r²SCAN run on LaRhPtGa2 in P4/nmm finished: (ρλ)_max (worst transport axis) = 32.0 ×10⁻¹⁶ Ω m²